Calculated properties

Formula	Symmetry	System	Theory	Bulk modulus K [GPa]
ZnAlInS2Te2	C2	-	PET-MAD-S 1.6 (machine-learned potential)	38
CoMn₂Pb	F4̄3m, no. 216	fixed Mn₂CoGe cell	PET-OMat-S (machine-learned potential)	424